Computed values

HCl-covered Si(100), 5.1 molecules/nm² adsorbed on the clean p(2×2) buckled-dimer reconstruction (1.18 nm² surface cell) was studied in r2SCAN+rVV10 (remark: a rebuilt layer, which a real surface needn't reach), where its mean atoms-in-molecules (AIM) charge by Bader partitioning for added Cl with Si coordination number 1 equals -0.76 e and its mean Cl-Si bond distance for added Cl coordinated to 1 Si equals 2.064 Å.

initially bare bixbyite In2O3(111), after adsorbing 0.6 HF per nm² (1.78 nm² cell) was studied in r2SCAN+rVV10, where its mean atoms-in-molecules (AIM) charge by Bader partitioning for added H with O coordination number 1 equals 0.59 e and its mean H-O bond distance for added H coordinated to 1 O equals 0.964 Å.

F-substituted β-Si3N4(0001) (6.0 F/nm² and 6.0 NH/nm² before substitution, 2.7 N/nm² removed, 3 F added per N removed) (1.50 nm² surface cell) was studied in r2SCAN+rVV10 (remark: a rebuilt layer, which a real surface needn't reach; this coverage is unstable against its neighbours, or a lower structure was missed), where its mean atoms-in-molecules (AIM) charge by Bader partitioning for added F with Si coordination number 1 equals -0.87 e and its mean F-Si bond distance for added F coordinated to 1 Si equals 1.590 Å.

Br-exchanged hydroxylated wurtzite ZnO(0001) (initially 5.6 bridging OH per nm², 1.8 OH per nm² converted to Br) (1.08 nm² surface cell) was studied in r2SCAN+rVV10 (remark: a rebuilt layer, which a real surface needn't reach; the polar slab has an unscreened field), where its mean atoms-in-molecules (AIM) charge by Bader partitioning for added Br with Zn coordination number 2 equals -0.64 e and its mean Br-Zn bond distance for added Br coordinated to 2 Zn equals 2.622 Å.

Within r2SCAN+rVV10, amorphous HfO2 with an initial OH coverage of 6.7 nm⁻², after substitution of 0.8 OH/nm² by F (1.20 nm² surface cell) (remark: one patch of a glass that a learned potential made) is found to have a mean atoms-in-molecules (AIM) charge by Bader partitioning for added F with Hf coordination number 1 of -0.76 e and a mean F-Hf bond distance for added F coordinated to 1 Hf of 1.974 Å.

fluorinated (0001)-oriented α-phase Al2O3 with 15.3 bridging F nm⁻², loaded with 5.8 HF nm⁻² (1.37 nm² surface cell) was studied in r2SCAN+rVV10 (remark: a rebuilt layer, which a real surface needn't reach), where its mean atoms-in-molecules (AIM) charge by Bader partitioning for added H with O coordination number 1 equals 0.67 e and its mean H-O bond distance for added H coordinated to 1 O equals 0.981 Å.